DFT results

Task: estimate the r²SCAN+rVV10 result for the band of the antisymmetric Si-H stretch of SiH2 bonded to C and Ge (one mode per cell) at the reacting site after the step SiH3CH3(g) → SiH2CH3* + H* (at neighbouring atoms of two dimers in one row (bare Si and bare Ge)) on clean Si(001)-2×1 (2.4 nm² cell) (remark: not checked against measurements; this method's intensities are noisy on Si and Ge, and weak ones by twofold or more; the product may have lower forms).
Answer: infrared band strength per cell for out-of-plane polarisation 4.1 km/mol

Q: What does rev-vdW-DF2 give for the band of the Si-O stretch of OH bonded to Ga and Si (mixed with the motion of the slab's own bonds; one mode per cell) at the reacting site after the step O-H* + GaMe3 → O-GaMe2* + CH4 on hydroxylated α-cristobalite SiO₂(101) (single silanols, 4.9 OH/nm²) (1.6 nm² cell) (remark: not checked against measurements; the product may have lower forms)?
A: The infrared band strength per cell for out-of-plane polarisation is 45 km/mol.